DFT results

Crystal & System & Method & Calculated band gap [eV] \\
\hline
Hf2TiSnS8 & sheet & DFT (PBEsol) & 0.60 \\